Ag4BiSb3O4S4 (#107) by SevenNet-l3i5+D3(BJ) (machine-learned potential) (remark: doubtful: the cell and its end members may not have kept one structure) → formation energy referenced to the P4/nmm phases of AgBiOS and AgSbOS -9.745 meV atom⁻¹